Computed values

Q: What does r2SCAN+rVV10 give for CuCr2O4 (I41/amd)?
A: The computed smallest direct gap is 0.42 eV.

Task: estimate the r2SCAN+U result for Sr2FeAlO5 (Ima2).
Answer: net magnetic moment μ 0.00 Bohr magnetons per atom

Task: estimate the r²SCAN result for Lu₂TaO₄(AsO₄) (I4̄).
Answer: ρ 8.72 g/cm³ and cohesive energy of the solid 6.52 eV/atom

Task: estimate the r²SCAN result for RbBiS₂ (R3̄m).
Answer: net magnetic moment μ 0.00 Bohr magnetons per atom